Compound, Space group, Case, Functional, ΔE_f [eV per atom]
LiTlCl4, #12, -, r²SCAN+rVV10, -1.3
AgIn0.9Ga0.1O2, #166, random mixed crystal, r2SCAN meta-GGA, -1.3
Ca0.508Ba0.492O, #225, random mixed crystal, r2SCAN meta-GGA, -2.9
MgSiAs1.5P0.5, #122, random mixed crystal, r2SCAN meta-GGA, -0.4
Ir1.476Rh0.524P, Fm-3m, random alloy, r2SCAN meta-GGA, -0.6
ZrPd0.5Ir0.5Ge, #62, random mixed crystal, r2SCAN meta-GGA, -0.9
Zr0.758Sn0.242Se2, #164, random mixed crystal, r²SCAN+rVV10, -1.3
Zr0.75Hf0.25B2, #191, random mixed crystal, r2SCAN meta-GGA, -1.1
Ti3Al0.75Ge0.25C2, #194, random mixed crystal, r2SCAN meta-GGA, -0.9
Hg0.5Mn0.5Se, F-43m, random alloy, r²SCAN+rVV10, -0.6
L12-ordered CoPt3, -, -, r2SCAN meta-GGA, -0.1
YAu0.5Mg0.5, #221, random mixed crystal, r2SCAN meta-GGA, -0.5
ZrP2, #62, -, r2SCAN meta-GGA, -1.1
TlGa2PaCl8, #10, -, r²SCAN+rVV10, -1.5
V0.278Ta0.722Si2, #180, random mixed crystal, r2SCAN meta-GGA, -0.4
HgSe0.381Te0.619, P3221, random alloy, r²SCAN+rVV10, -0.2
Sr4Ir0.5Pd0.5O6, #167, random mixed crystal, r2SCAN meta-GGA, -2.5
PuSnOSe2, #129, -, r²SCAN+rVV10, -1.8
SrSnF4, #129, -, r²SCAN+rVV10, -3.4
GeS0.5Se1.5, #43, random mixed crystal, r²SCAN+rVV10, -0.3
BaGa2Ge2O8, #14, -, r2SCAN meta-GGA, -2.2
Ba2CuAg, #160, -, r²SCAN+rVV10, -0.1
Cs2Pt(NO3)5, #154, -, r2SCAN meta-GGA, -0.6
Rh0.133Al0.867P, #216, random mixed crystal, r2SCAN meta-GGA, -0.6
GdGa0.375Sc0.625O3, Pnma, random alloy, r2SCAN meta-GGA, -3.5
Sc5Ti3N8, R-3m, -, r2SCAN meta-GGA, -2.1
Cd0.375Zn0.625Te, #186, random mixed crystal, r²SCAN+rVV10, -0.5
Cu2Ti0.5La0.5In, Fm-3m, random alloy, r2SCAN meta-GGA, -0.2
PdPtSe4, #10, -, r²SCAN+rVV10, -0.4
double perovskite Y2NiMnO6, -, -, r²SCAN+U, -2.9
ZnAl0.5V1.5O4, #88, random mixed crystal, r²SCAN+U, -2.5
Si0.077Mo0.923S2, #160, random mixed crystal, r²SCAN+rVV10, -0.9